atomic P on the Nb(110) surface, 1.6 P atoms/nm², most stable site
functional: rev-vdW-DF2
lowest of the three vibrational frequencies of P (host atoms fixed): 132 cm^-1
middle of three vibrational eigenfrequencies with only the P atom free to move: 267 cm^-1
wavenumber ν̃ of the highest of three localised phosphorus vibrations in a static lattice: 299 cm^-1